DFT results

MnFePt2 (Pmmm), +0.8% uniaxial strain along [010] | PBE | density of states within about 0.4 eV of the Fermi energy 0.642 states/eV per atom | largest single-site spin moment (m_max) 3.575 Bohr magnetons | strain energy 0.436 meV per atom | longitudinal stress in uniaxial tension (+) or compression (−) 1.349 GPa
Ba3LaTaAl3O12 (Amm2) | vdW-DF-C09 | density of states within about 0.4 eV of the Fermi energy 0.273 states/eV per atom
MnCu7Sb4 (Amm2), +1% uniaxial strain along [001] | PBE | density of states within about 0.4 eV of the Fermi energy 0.400 states/eV per atom | spin polarisation of the electronic states near the Fermi level -15.78 % | largest single-site spin moment (m_max) 3.174 Bohr magnetons | strain energy 0.439 meV per atom | longitudinal stress in uniaxial tension (+) or compression (−) 0.921 GPa
V6O13 (C2/m), -1.5% biaxial strain in the (001) plane | LDA | density of states within about 0.4 eV of the Fermi energy 0.363 states/eV per atom | spin polarisation of the electronic states near the Fermi level 46.18 % | largest single-site spin moment (m_max) 1.052 Bohr magnetons
SnPbGeSi (Pmm2, #25), (001) biaxial strain, ε = -3% | PBEsol | density of states within about 0.4 eV of the Fermi energy 0.110 states/eV per atom | strain energy 14.03 meV per atom | mean in-plane stress (negative in compression) -2.588 GPa
HfNbAlC (P-3m1, #164), ordered, space group P-3m1, 0% unlike pairs | TPSS | density of states within about 0.4 eV of the Fermi energy 0.346 states/eV per atom
Ruddlesden–Popper Sr3Ru2O7 (I4/mmm, #139) | PBEsol | density of states within about 0.4 eV of the Fermi energy 0.472 states/eV per atom | spin polarisation of the electronic states near the Fermi level -14.61 %
HfNbV2O8 (P2/m, #10) | LDA (remark: doubtful: the average over energy may be far from the value at the Fermi level itself, and can even change the other way) | density of states within about 0.4 eV of the Fermi energy 0.558 states/eV per atom
NbSSe (P3m1, #156), (0001) biaxial strain, ε_∥ = +2.4%, ε_⊥ = 0 | PBE+D3(BJ) (remark: doubtful) | density of states within about 0.4 eV of the Fermi energy 0.724 states/eV per atom
Hf3TaSi8 (C222, #21) | PBE | density of states within about 0.4 eV of the Fermi energy 0.252 states/eV per atom
RhCu3Al8 (C2, #5) | r2SCAN | density of states within about 0.4 eV of the Fermi energy 0.335 states/eV per atom
Zr2Ni8AgGa (R3m, #160), (0001) biaxial strain, ε_∥ = -3%, ε_⊥ = 0 | PBE | density of states within about 0.4 eV of the Fermi energy 0.718 states/eV per atom | strain energy 32.90 meV per atom | mean in-plane stress (negative in compression) -14.13 GPa
ZrPt3Se8 (P2/m, #10) | LDA | density of states within about 0.4 eV of the Fermi energy 0.277 states/eV per atom
W2MoReS8 (P-6m2), +4.5% shear strain between [1-100] and [0001] | r2SCAN | density of states within about 0.4 eV of the Fermi energy 0.206 states/eV per atom | spin polarisation of the electronic states near the Fermi level 45.86 % | largest single-site spin moment (m_max) 0.729 Bohr magnetons
TiTaO4 (Cmc2_1, #36) | PBEsol | density of states within about 0.4 eV of the Fermi energy 0.332 states/eV per atom | spin polarisation of the electronic states near the Fermi level 68.41 % | largest single-site spin moment (m_max) 0.737 Bohr magnetons
TiNbO4 (Pca2_1, #29) | PBE (remark: doubtful) | density of states within about 0.4 eV of the Fermi energy 0.524 states/eV per atom | spin polarisation of the electronic states near the Fermi level 42.80 %
NbGeO4 (P2/c, #13) | PBE | density of states within about 0.4 eV of the Fermi energy 0.275 states/eV per atom
Ru3IrO8 (C2/m, #12), (001) biaxial strain, ε = +0.75% | r2SCAN | density of states within about 0.4 eV of the Fermi energy 0.479 states/eV per atom | strain energy 1.135 meV per atom | mean in-plane stress (negative in compression) 2.437 GPa
Ag2CuSn (P3m1), at 8 GPa | LDA | density of states within about 0.4 eV of the Fermi energy 0.303 states/eV per atom
pyrite-type PdS2 (Pa-3, #205) | revTPSS | density of states within about 0.4 eV of the Fermi energy 0.575 states/eV per atom
FeCu3 (P4/mmm, #123), (001) biaxial strain, ε = +2.4% | revPBE | density of states within about 0.4 eV of the Fermi energy 1.014 states/eV per atom | largest single-site spin moment (m_max) 2.785 Bohr magnetons
Mg4VN4 (P-43m, #215), spin-restricted | LAK (remark: doubtful) | density of states within about 0.4 eV of the Fermi energy 0.448 states/eV per atom
Y2CoIn8 (P4/mmm, #123) | PBE | density of states within about 0.4 eV of the Fermi energy 0.455 states/eV per atom
Fe3Co5Pt8 (Amm2, #38) | rev-vdW-DF2 | density of states within about 0.4 eV of the Fermi energy 1.087 states/eV per atom | spin polarisation of the electronic states near the Fermi level -46.55 % | largest single-site spin moment (m_max) 2.859 Bohr magnetons
TiMoGe4 (P2/c) | PBEsol | density of states within about 0.4 eV of the Fermi energy 0.474 states/eV per atom
Fe2Tl (Cmmm, #65) | PBEsol (remark: not the ground state) | density of states within about 0.4 eV of the Fermi energy 0.905 states/eV per atom | largest single-site spin moment (m_max) 2.300 Bohr magnetons
VNbO4 (Pc, #7) | SCAN | density of states within about 0.4 eV of the Fermi energy 0.165 states/eV per atom | spin polarisation of the electronic states near the Fermi level 85.70 % | largest single-site spin moment (m_max) 1.734 Bohr magnetons
Fe3SSe2 (P-6m2, #187), -2.4% [1-100] uniaxial strain | PBE | density of states within about 0.4 eV of the Fermi energy 1.065 states/eV per atom | spin polarisation of the electronic states near the Fermi level -35.35 % | largest single-site spin moment (m_max) 2.770 Bohr magnetons | strain energy 1.100 meV per atom | longitudinal stress in uniaxial tension (+) or compression (−) -1.337 GPa
ZrSn3Se8 (R-3m, #166), in the ZrSn3S8 lattice | LDA | density of states within about 0.4 eV of the Fermi energy 0.273 states/eV per atom
V2RuCoSi2 (Pmn2_1, #31), strained +3.6% in shear between [010] and [001] | PBE | density of states within about 0.4 eV of the Fermi energy 0.925 states/eV per atom | strain energy 5.241 meV per atom | shear stress component 3.621 GPa
Pb3NAs (Pnma, #62) | PBE+D3 | density of states within about 0.4 eV of the Fermi energy 0.374 states/eV per atom
CdS (P-6m2, #187) | LDA | density of states within about 0.4 eV of the Fermi energy 0.240 states/eV per atom